Computed values

At the LDA level, Pt2Zn (space group Fd-3m) shows a cell volume per atom of 16.2 A^3/atom.
At the PBEsol level, Cs₄Au₂BiP (space group #38) shows a bulk modulus K of 16 GPa.
At the rev-vdW-DF2 level, Ta2SnS2Se4 (space group P3m1) shows a cell volume per atom of 23.0 A^3/atom.
At the PBEsol level, Ni₅Co₂Pt₄ (space group #8) shows an average Pt-site bond length (12 nearest neighbors) of 2.615 angstrom.
According to PBEsol, TaWSn2S8 (space group P3m1) (remark: doubtful: it includes the strain energy of another functional's geometry) has a heat of formation of -0.48 eV/atom.
According to mTASK, NiIn2O4 (space group Imma) has a net spin moment of 0.29 μ_B/atom.
At the HSE06 level, BeZnSi₂As₄ (space group #5) shows a cell volume per atom of 20.2 A^3/atom.
At the optB88-vdW level, Co₃CuIn₂ (space group #156) shows a calculated VBM–CBM gap of 0.00 eV.
According to HSE06, Ta₆FeP₂ (space group #189) (sheared by +1.12% between the [11̄00] and [112̄0] axes) has a mean density of states in a window of roughly ±0.2 eV centred on E_F of 0.555 states/eV per atom, a total energy per atom referenced to zero strain of 0.649 meV atom⁻¹ and a shearing stress (τ) of 1.191 GPa.
At the AM05 level, ordered HgSe₀.₈Te₀.₂ (space group #160) (remark: doubtful: it includes the strain energy of another functional's geometry) shows a heat of formation of -0.27 eV/atom.
According to MACE-MPA-0 (machine-learned potential), CsGeBiI₆ (space group #163) has a VRH shear modulus G of 3.08 GPa, a Young's modulus (Voigt–Reuss–Hill average) of 8.28 GPa, a maximum zone-centre vibrational frequency of the computational cell of 169.4 1/cm, an energy relative to the ordered P312 structure of -0.024 meV atom⁻¹, a polycrystalline Poisson's ratio ν (Hill average) of 0.344 and a speed of sound (longitudinal, polycrystalline) of 1.783 km s⁻¹.
At the TPSS level, Mg₂RhAl (space group #194) shows a heat of formation of -0.43 eV/atom.
At the r²SCAN level, Hf₃Zr₂VN₆ (space group #156) shows a mean density of states in a window of roughly ±0.4 eV centred on E_F of 0.402 states/eV per atom.
At the HSE06 level, SiS₂ (space group #12) shows a calculated E_g (direct) of 1.773 eV.
According to HSE06, Ti₇Ni₆ (space group #166) ((0001) plane strained biaxially by -0.75%) has a mean density of states in a window of roughly ±0.4 eV centred on E_F of 0.823 states/eV per atom, a total energy per atom referenced to zero strain of 1.473 meV atom⁻¹ and an average of the two in-plane principal stresses (tension taken as positive) of -2.407 GPa.
At the optB88-vdW level, BaPb3 (space group R-3m) (-1.6% biaxial strain in the (0001) plane) shows a mean density of states in a window of roughly ±0.4 eV centred on E_F of 0.521 states/eV per atom, a total energy per atom referenced to zero strain of 3.381 meV atom⁻¹ and an average of the two in-plane principal stresses (tension taken as positive) of -0.933 GPa.
According to PBEsol, CrPt4NiP (space group P4/mmm) has a net spin moment of 0.44 μ_B/atom.
According to HSE06, anticotunnite Li₂O (+1.5% uniaxial deformation along [001], cell otherwise fixed) has a nearest-neighbor distance averaged over all atoms of 1.949 angstrom, a minimum distance from O to its nearest neighbors of 1.948 angstrom and a first-shell O bond distance (max.) of 2.047 angstrom.
According to optB88-vdW, C₁₄H₁₈Au₂Cl₄N₂ (space group #12) has a calculated E_g (direct) of 1.647 eV.
At the PBEsol level, Pd₅AuBi₄ (space group #71) (at a pressure of 8 GPa) shows a cell volume per atom of 19.5 A^3/atom.
At the PBEsol level, La₅Sn₃ (space group #193) shows a mean density of states in a window of roughly ±0.4 eV centred on E_F of 1.146 states/eV per atom.
According to r²SCAN, AgInTe₂ (space group #38) has a mean density of states in a window of roughly ±0.4 eV centred on E_F of 0.174 states/eV per atom.
According to HSEsol, Co₂Si (space group #225) has a net spin moment of 0.20 μ_B/atom.
At the BEEF-vdW level, NbMo₃Se₅Te₃ (space group #156) shows a heat of formation of -0.50 eV/atom.